AsBr₂SbSr₄ (P2/m); r²SCAN+rVV10 shifted to the HSE06 gap; n(589 nm) for E ⊥ bc: 2.73; nb(589 nm): 2.84; refractive index along the c axis at 589 nm: 3.02
Cu₂GeY (Cmcm); DFT (r2SCAN); imaginary dielectric function ε2 (interband only) at 3 eV: 14; imaginary dielectric function ε2 (interband only) at 5 eV: 7.7
Al₃AuLa₂Pd₄ (P4̄m2); DFT (r2SCAN); Vzz at the La nucleus: -4.72 ×10²¹ V/m²; electric field gradient asymmetry η at the lanthanum nucleus: 0.65; La NQCC (absolute value): 23.5 MHz; highest ν_NQR(La): 4.81 MHz
Cl₈CrNa₅ (Cmmm); r²SCAN+U+rVV10; Cr 3d PDOS per atom integrated over occupied states: 4.4; occupied Cr 3d band center relative to the valence band maximum: -1.75 eV; Cl 3p PDOS per atom integrated over occupied states: 5.6; occupied Cl 3p band center relative to the valence band maximum: -1.26 eV
OSc₂Si₂Y₂ (I4/mmm); DFT (r2SCAN); unscreened intraband plasma energy: 2.51 eV; minimum unscreened plasma energy over polarizations: 2.25 eV; ħω of the lowest plasmon: 14.74 eV; solar absorptance at zero transmittance: 55 %; VLT (10 nm film): 28 %; width of the hyperbolic frequency range: 0.00 eV
Li2Mo3S4 (P1); DFT (r2SCAN); conduction-band effective mass: 1.30 m₀
BaO₆Te₂ (Cmcm); GW (G0W0@r²SCAN); calculated Eg^dir: 4.47 eV; Z_VBM: 0.79; Z(CBM): 0.81; calculated band gap including spin-orbit coupling: 4.00 eV; calculated Eg^dir (with SOC): 4.48 eV
Ge₃InLa₂Ni₄ (P4̄m2); DFT (r2SCAN); optical dielectric constant (real part, 633 nm): -1.2; imaginary permittivity ε″ at 633 nm: 14